First-principles data

Q: What does DFT (r2SCAN) give for Co2NiGa3 [P-3m1]?
A: The mean atomic volume is 11.8 Å³/atom.

Q: What does DFT (r2SCAN) give for CaNb4Pd2 [P4/mmm]?
A: The enthalpy of formation is -0.24 eV per atom.